* bare TiN(100), reaction Mo(CO)6 → Mo(CO)5* + CO* at a full inhibitor layer of pyridine (bound by pyridine → C5H4N* + ½ H2; 4.5 per nm²), less one molecule per cell,, 1.78 nm² cell, gas at 10 Pa: transition-state theory on rev-vdW-DF2//r2SCAN+rVV10 (remark: not checked against measurements; its electronic state is in doubt; with estimated vibrations) Arrhenius activation energy of the reaction from the adsorbed state at 250 °C 1.27 eV, log10 of the surface reaction rate constant relative to the adsorbed state, k in s⁻¹, T = 250 °C -1.6, log10 of the one-way (forward) rate per site in s⁻¹ at 250 °C, with no reverse reaction -10.8
* amorphous SiO2 with a methylated surface, used as a model of SiOCH, having 2.8 Si-CH3 and 1.4 OH per square nanometer, reaction O-H* + Ru(acac)2(CO)2 → O-Ru(acac)(CO)2* + Hacac (Ru(acac)2(CO)2 = bis(acetylacetonato)dicarbonylruthenium) at a full inhibitor layer of (dimethylamino)trimethylsilane (bound by SiMe3(NMe2) + H* → SiC3H9* + C2H7N; 0.7 per nm²), lateral cell area 1.45 nm², under 10 Pa of gas: transition-state theory on optB88-vdW//r2SCAN+rVV10 (remark: not checked against measurements; from a constrained structure, not a true saddle; one patch of a glass that a learned potential made; the slab may have a lower form; the top may be a constrained point on the way into the layer; with estimated vibrations) Arrhenius activation energy of the reaction from the adsorbed state at 250 °C 1.66 eV, log10 of the surface reaction rate constant relative to the adsorbed state, k in s⁻¹, T = 250 °C -4.3, log10 of the backward rate constant (s⁻¹) at 250 °C 9.1, log10 of the reactive sticking probability at 250 °C -15.0
* a-HfO2 with an OH site density of 6.7 sites/nm², reaction O-H* + Hf(NMe2)4 → O-Hf(NMe2)3* + HNMe2 (Hf(NMe2)4 = tetrakis(dimethylamido)hafnium) at a full inhibitor layer of 1-hexyne (bound by BuCCH + OH* → C6H9* + H2O; 5.0 per nm²), less one molecule per cell,, lateral cell area 1.19 nm², under 10 Pa of gas: transition-state theory on r2SCAN+rVV10 (remark: not checked against measurements; a surface atom is drawn up, over an unknown barrier; an unconfirmed saddle; one patch of a glass that a learned potential made; with estimated vibrations) Arrhenius activation energy of the reaction from the adsorbed state at 250 °C 1.59 eV, log10(A / s⁻¹) for the reaction from the adsorbed state at 250 °C 9.9, log10 of the surface reaction rate constant relative to the adsorbed state, k in s⁻¹, T = 250 °C -5.4, log10 of the backward rate constant (s⁻¹) at 250 °C 7.6, log10 of the reactive sticking probability at 250 °C -17.7
* bare W(110) slab, reaction Hf(MeCp)2Me2 → C14H19Hf* + H* (by C-H scission; Hf(MeCp)2Me2 = dimethylbis(methylcyclopentadienyl)hafnium) at a full inhibitor layer of aniline (bound by aniline → C6H6N* + ½ H2; 2.7 per nm²), lateral cell area 1.48 nm², under 10 Pa of gas: transition-state theory on r2SCAN+rVV10 (remark: not checked against measurements; with estimated vibrations) Arrhenius activation energy of the reaction from the adsorbed state at 250 °C 0.94 eV, log10(A / s⁻¹) for the reaction from the adsorbed state at 250 °C 11.3, log10 of the surface reaction rate constant relative to the adsorbed state, k in s⁻¹, T = 250 °C 2.2, log10 of the backward rate constant (s⁻¹) at 250 °C 4.9, log10 of the reactive sticking probability at 250 °C -8.7
* bare Ru(0001) slab, reaction Ru(EtCp)2 → C14H17Ru* + H* (by C-H scission; Ru(EtCp)2 = bis(ethylcyclopentadienyl)ruthenium) at a full inhibitor layer of p-toluidine (bound by toluidine → C7H8N* + ½ H2; 1.9 per nm²), less one molecule per cell,, lateral cell area 1.57 nm², under 10 Pa of gas: transition-state theory on r2SCAN+rVV10 (remark: not checked against measurements; a higher saddle may lie on the way; with estimated vibrations) Arrhenius activation energy of the reaction from the adsorbed state at 250 °C 1.11 eV, log10(A / s⁻¹) for the reaction from the adsorbed state at 250 °C 13.1, log10 of the surface reaction rate constant relative to the adsorbed state, k in s⁻¹, T = 250 °C 2.4, log10 of the backward rate constant (s⁻¹) at 250 °C 4.8, log10 of the reactive sticking probability at 250 °C 0.0
* amorphous Si3N4 with 4.3 NH2 and 4.3 NH per nm², carrying the product of CoCp(CO)2 → Co(C5H5)(CO)* + CO, reaction Co(C5H5)(CO)* + H2 → Co(C5H5)(CO)(H2) (which leaves the surface, with the co-reactant's H-H bond parted), lateral cell area 1.16 nm², under 10 Pa of gas: transition-state theory on optB88-vdW//r2SCAN+rVV10 (remark: not checked against measurements; a lower path may exist; a spin crossing wasn't calculated; a structure isn't fully relaxed; its edge-sharing tetrahedra may be unusually reactive; its electronic state is in doubt; one patch of a glass that a learned potential made; the precursor's own reaction is doubtful; the slab has a lower form) Arrhenius activation energy of the reaction from the adsorbed state at 250 °C 1.11 eV, log10 of the surface reaction rate constant relative to the adsorbed state, k in s⁻¹, T = 250 °C 2.1, log10 of the backward rate constant (s⁻¹) at 250 °C 3.6, log10 of the reactive sticking probability at 250 °C -11.0
* Si(100)-(2×1), with one H on each dimer atom, carrying the product of Si-H* + Ru(EtCp)(dmpd) → Si-Ru(EtCp)* + Hdmpd, reaction Ru(EtCp)* + H2 → RuH* + EtCpH, 1.18 nm² cell, gas at 10 Pa: transition-state theory on r2SCAN+rVV10 (remark: not checked against measurements; the reference surface relaxed to a lower form; the saddle may be that of another motion) Arrhenius activation energy of the reaction from the adsorbed state at 250 °C 0.43 eV, log10(A / s⁻¹) for the reaction from the adsorbed state at 250 °C 11.1, log10 of the surface reaction rate constant relative to the adsorbed state, k in s⁻¹, T = 250 °C 7.0, log10 of the one-way (forward) rate per site in s⁻¹ at 250 °C, with no reverse reaction 2.0
* Si0.5Ge0.5(100), with OH on each dimer's Si and H on its Ge, on alternate sides of the row, reaction O-H* + MoCl5 → O-MoCl4* + HCl at a full inhibitor layer of (dimethylamino)trimethylsilane (bound by SiMe3(NMe2) + H* → SiC3H9* + C2H7N; 3.3 per nm²), less one molecule per cell,, 1.22 nm² cell, gas at 10 Pa: transition-state theory on HSE06-D3(BJ)//r2SCAN+rVV10 (remark: not checked against measurements; an electron may have moved between the precursor and the surface; its electronic state is in doubt; one random arrangement of the alloy; with estimated vibrations) Arrhenius activation energy of the reaction from the adsorbed state at 400 °C 0.79 eV, log10 of the surface reaction rate constant relative to the adsorbed state, k in s⁻¹, T = 400 °C 5.7, log10 of the backward rate constant (s⁻¹) at 400 °C 6.4, log10 of the reactive sticking probability at 400 °C -3.3
* bare Cu(111) slab, reaction Ru(EtCp)(dmpd) → C14H19Ru* + H* (by C-H scission; Ru(EtCp)(dmpd) = (2,4-dimethylpentadienyl)(ethylcyclopentadienyl)ruthenium) at a full inhibitor layer of 3-hexyne (bound by hexyne → C6H9* + ½ H2; 2.7 per nm²), lateral cell area 1.48 nm², under 10 Pa of gas: transition-state theory on rev-vdW-DF2//r2SCAN+rVV10 (remark: not checked against measurements; an unconfirmed saddle; the inhibitors move aside, over an unknown barrier; with estimated vibrations) Arrhenius activation energy of the reaction from the adsorbed state at 250 °C 1.71 eV, log10 of the surface reaction rate constant relative to the adsorbed state, k in s⁻¹, T = 250 °C -2.4, log10 of the reactive sticking probability at 250 °C -16.9